First-principles data

Hf1 O2 (P42/nmc, No. 137), B_O defect / DD-RSH-CAM (remark: an unsure finite-size correction) / (3−/5+) charge transition level above the VBM: 5.25 eV / (3−/5+) charge transition level below the CBM: 2.07 eV
Pb2ZrTiO6 (R3m), interstitial N / r²SCAN with HSE06 band edges (remark: a lower state may be missing; the host's gap is unsure) / (0/3+) charge transition level above the VBM: 1.45 eV / (0/3+) charge transition level below the CBM: 2.43 eV / (−/0) charge transition level above the VBM: 1.71 eV / (−/0) charge transition level below the CBM: 2.17 eV
Ge, S_Ge defect, μ_tot(q = +2) = 0 μB, μ_tot(q = +1) = 1 μB / HSE06 / (+/2+) charge transition level above the VBM: 0.29 eV / (+/2+) charge transition level below the CBM: 0.51 eV; vs experiment: Ge (Fd-3m): defect level below the conduction band = 280 meV, or 0.28 eV (for S, substitutional double donor, neutral state D0 (0/+)), defect level below the conduction band = 590 meV (for S, double donor, singly ionised state D+ (+/++), substitutional)
hafnon (HfSiO4), Ti_Hf defect, ground-state structure at each charge state q / r2SCAN (remark: not checked against measurements) / (−/0) charge transition level above the VBM: 3.40 eV / ∂(ε(0/-1) − E_VBM)/∂P: 36 meV/GPa / pressure coefficient of the energy separation from the (0/-1) level up to the CBM: -11 meV/GPa
argutite (GeO2), P_O defect / G₀W₀@r²SCAN + r²SCAN relaxation energies (remark: the host's gap may be too narrow; not converged with the cell's size; not checked against measurements) / (−/0) charge transition level above the VBM: 3.78 eV
t-ZrO2, Cr_Zr defect / r²SCAN with HSE06 band edges (remark: less sure for a partly filled d or f shell; the host's gap may be too narrow; this method missed its lab check) / (−/0) charge transition level above the VBM: 2.67 eV / (−/0) charge transition level below the CBM: 3.03 eV / (2−/−) charge transition level above the VBM: 4.64 eV / (2−/−) charge transition level below the CBM: 1.07 eV
tetragonal perovskite BaTiO3, As_O defect, Wyckoff 1b site, 2-fold coordinated by Ti, mean neighbour distance 2.05 Å / r²SCAN with HSE06 band edges (remark: the perfect host is probably unstable at 0 K; a charge may not be stable; the host's gap is unsure; this method missed its lab check) / (0/+) charge transition level above the VBM: 2.33 eV / (0/+) charge transition level below the CBM: 0.98 eV / (−/0) charge transition level above the VBM: 2.36 eV / (−/0) charge transition level below the CBM: 0.95 eV
2H-WSe2, P_Se defect / DD-RSH-CAM (remark: may be too deep; this method missed its lab check) / (−/0) charge transition level above the VBM: 0.25 eV / (−/0) charge transition level below the CBM: 1.26 eV
alpha-quartz SiO2, As_i defect / G₀W₀@r²SCAN + r²SCAN relaxation energies (remark: a lower state may be missing; an unsure finite-size correction; the host's gap may be too narrow; not converged with the cell's size; not checked against measurements) / (2+/3+) charge transition level above the VBM: 2.16 eV / (0/2+) charge transition level above the VBM: 4.12 eV / (3−/2−) charge transition level above the VBM: 8.44 eV
tungstenite (WS2) (P63/mmc, No. 194), Cr_i defect / HSE06 (remark: a lower state may be missing; less sure for a partly filled d or f shell; a charge may not be stable; this method missed its lab check) / (+/2+) charge transition level above the VBM: 0.12 eV / (+/2+) charge transition level below the CBM: 1.47 eV
Ga1 In1 O4 Zn1 (R3m, No. 160), Nb_In defect / r²SCAN with HSE06 band edges + a polaron self-interaction correction (remark: less sure for a partly filled d or f shell; the host's gap may be too narrow) / (+/2+) charge transition level above the VBM: 2.54 eV / (+/2+) charge transition level below the CBM: 0.48 eV
2H-MoSe2 (P63/mmc), Re on Mo's site / G₀W₀@r²SCAN + r²SCAN+rVV10 relaxation energies (remark: spin-orbit coupling matters here, and is left out; less sure for a partly filled d or f shell; a charge may not be stable; a doubtful quasiparticle; not converged with the cell's size; not checked against measurements) / (−/0) charge transition level above the VBM: 1.37 eV
Hf1 O4 Zr1 (P21, No. 4), W_Hf defect, alloy with ordered site occupancies / r²SCAN with HSE06 band edges (remark: spin-orbit coupling matters here, and is left out; less sure for a partly filled d or f shell; a charge may not be stable; the host's gap may be too narrow) / (−/0) charge transition level above the VBM: 4.65 eV / (−/0) charge transition level below the CBM: 1.06 eV / (2−/−) charge transition level above the VBM: 4.79 eV / (2−/−) charge transition level below the CBM: 0.92 eV / (3−/2−) charge transition level above the VBM: 4.92 eV / (3−/2−) charge transition level below the CBM: 0.79 eV
diamond cubic Si (Fd-3m), Ba on Si's site / r²SCAN with HSE06 band edges (remark: not converged with the cell's size) / (0/+) charge transition level above the VBM: 0.55 eV / (0/+) charge transition level below the CBM: 0.60 eV / (−/0) charge transition level above the VBM: 0.83 eV / (−/0) charge transition level below the CBM: 0.31 eV; vs experiment: Si (Fd-3m): defect level below the conduction band = 0.32 eV (for Ba, donor), defect level above the valence band = 0.5 eV (for Ba, acceptor)
W-for-Hf substitution in a freestanding 1T-phase HfSe2 monolayer / r²SCAN+rVV10+SOC (remark: such values missed their lab check) / (+/2+) charge transition level above the VBM: -0.52 eV / (+/2+) charge transition level below the CBM: 1.31 eV / vacuum-referenced (+2/+1) charge transition level: -6.24 eV / (0/+) charge transition level above the VBM: -0.15 eV / (0/+) charge transition level below the CBM: 0.93 eV / vacuum-referenced (+1/0) charge transition level: -5.87 eV
extra molybdenum atom in a borosilicate glass with four B to 15 Si atoms, ground-state site in each structural model, averaged over models / HSE06 on r²SCAN geometries (remark: not checked against measurements; the glass is a bond-switching model) / (2+/3+) charge transition level above the VBM: 0.58 eV / (+/2+) charge transition level above the VBM: 2.82 eV / (0/+) charge transition level above the VBM: 4.83 eV
vacancy of S beside a vacancy of S across the layer in free-standing monolayer GeS (puckered) / r²SCAN+rVV10 (remark: an unsure charge correction; such values missed their lab check) / (+/2+) charge transition level above the VBM: -0.74 eV / (+/2+) charge transition level below the CBM: 2.72 eV / vacuum-referenced (+2/+1) charge transition level: -6.07 eV / (2−/−) charge transition level above the VBM: 2.05 eV / (2−/−) charge transition level below the CBM: -0.07 eV / vacuum-referenced (-1/-2) charge transition level: -3.29 eV
an adatom of Te on free-standing monolayer GaTe / r²SCAN+rVV10 (remark: such values missed their lab check) / (2−/−) charge transition level above the VBM: 2.46 eV / (2−/−) charge transition level below the CBM: -0.61 eV / vacuum-referenced (-1/-2) charge transition level: -3.08 eV
cristobalite-like GeSe2 (I-42d, No. 122), W_Ge defect / r²SCAN+rVV10 with HSE06 band edges (remark: spin-orbit coupling matters here, and is left out; less sure for a partly filled d or f shell; a charge may not be stable) / (+/2+) charge transition level above the VBM: 0.21 eV / (+/2+) charge transition level below the CBM: 2.17 eV
substitutional Zr on the Mo site in freestanding 2H-MoTe2 monolayer / r²SCAN+rVV10+SOC (remark: such values missed their lab check) / (2−/−) charge transition level above the VBM: 0.99 eV / (2−/−) charge transition level below the CBM: 0.04 eV / vacuum-referenced (-1/-2) charge transition level: -3.95 eV
β-Si3N4 (P63/m), Pb on Si's site, net spin 0 μB at charge 0 and 1 μB at charge -1 / r2SCAN (remark: one charge is never the lowest (negative U); this method missed its lab check) / (−/0) charge transition level above the VBM: 3.24 eV / (−/0) charge transition level below the CBM: 1.75 eV
substitutional Pt on the Mo site in freestanding 2H-MoS2 monolayer / HSE06 (remark: such values missed their lab check) / (−/0) charge transition level above the VBM: 1.62 eV / (−/0) charge transition level below the CBM: 0.60 eV / vacuum-referenced (0/-1) charge transition level: -4.75 eV / (2−/−) charge transition level above the VBM: 2.57 eV / (2−/−) charge transition level below the CBM: -0.35 eV / vacuum-referenced (-1/-2) charge transition level: -3.81 eV
Cl on Bi's site in free-standing monolayer BiOCl / HSE06 (remark: one charge is never the lowest in HSE06 (negative U); such values missed their lab check) / (−/0) charge transition level above the VBM: 2.06 eV / (−/0) charge transition level below the CBM: 1.71 eV / vacuum-referenced (0/-1) charge transition level: -6.12 eV
amorphous Si3N4 with one added Sn atom, ground-state site in each structural model, averaged over models / HSE06 on r²SCAN geometries (remark: not checked against measurements; a learned potential made the glass; the guest binds to a flaw of the glass in some cells; a charge between them is left out, as it didn't stay on the guest) / (0/2+) charge transition level above the VBM: 2.03 eV